Computed values

[DFT-r2SCAN] SrAgO2 (Cmcm): first-step weight loss due to O2 release = 3.5 %